Simulation summary

HSE run on CsRbPa2Se6 [P4/mmm] finished: calculated least direct gap = 1.56 eV
HSE run on AuCuNa4As2 [C2/m] finished: calculated least direct gap = 1.09 eV
HSE run on Zn2MgN2 [P-3m1] finished: calculated least direct gap = 1.50 eV
r2SCAN+U run on CrMnNaO4 [Imma] finished: calculated least direct gap = 1.36 eV
r²SCAN run on RhO(OH) (rhodium oxyhydroxide) [P2_1/m] finished: calculated least direct gap = 1.84 eV
r²SCAN run on CuSr2Ge2O7 [C2/c] finished: calculated least direct gap = 1.67 eV
r2SCAN+rVV10 run on PbK2S3 [Cc], NM calculation finished: calculated least direct gap = 1.03 eV
HSE run on Ba2TiO4 [C2/m] finished: calculated least direct gap = 5.46 eV